{"compound": "Mg2CdSeS2", "space_group": "Cmc2_1, no. 36", "system": "As at the Se position", "method": "the study of a defect (r2SCAN+rVV10, against HSE06's band edges)", "E_form (mid-gap Fermi level, growth conditions favoring the defect) [eV]": 1.41}